Computed values

GGA-PBEsol predicts that MnFePt$_6$ [P4/mmm] (+1.5% strain applied along the [110] axis) has a net magnetic moment of 1.07 μB per atom.